Simulation summary

- DyCu4Ag (F-43m): r2SCAN Dy-5d N(EF) per eV per Dy atom 1.08, Cu-3d N(EF) per eV per Cu atom 0.18, Ag-4d N(EF) per eV per Ag atom 0.026
- Fe3Sn (Pmmn, #59): r2SCAN Fe-3d N(EF) per eV per Fe atom 0.47, Sn-5s N(EF) per eV per Sn atom 0.050, Sn-5p N(EF) per eV per Sn atom 0.30
- Ca2Sc2Sb2P (I4/mmm, #139): r2SCAN+rVV10 Ca-3d N(EF) per eV per Ca atom 0.40, Sc-3d N(EF) per eV per Sc atom 1.36, Sb-5s N(EF) per eV per Sb atom 0.008, Sb-5p N(EF) per eV per Sb atom 0.063, P-3p N(EF) per eV per P atom 0.081
- FeCr4F12 (Immm, #71): r2SCAN+U Fe-3d N(EF) per eV per Fe atom 0.024, Cr-3d N(EF) per eV per Cr atom 0.69, F-2p N(EF) per eV per F atom 0.034
- Mg4ScS5 (I4/mmm): r2SCAN Sc-3d N(EF) per eV per Sc atom 1.28, S-3p N(EF) per eV per S atom 0.018
- PtPb (P6_3/mmc, #194): r2SCAN Pt-5d N(EF) per eV per Pt atom 0.30, Pb-6s N(EF) per eV per Pb atom 0.12, Pb-6p N(EF) per eV per Pb atom 0.43
- Zr2RhIn (P4/mmm, #123): r2SCAN Zr-4d N(EF) per eV per Zr atom 1.00, Rh-4d N(EF) per eV per Rh atom 0.49, In-5s N(EF) per eV per In atom 0.025, In-5p N(EF) per eV per In atom 0.22
- Hf2Al3Ge3 (P-4m2): r2SCAN Hf-5d N(EF) per eV per Hf atom 0.58, Al-3p N(EF) per eV per Al atom 0.16, Ge-4s N(EF) per eV per Ge atom 0.072, Ge-4p N(EF) per eV per Ge atom 0.27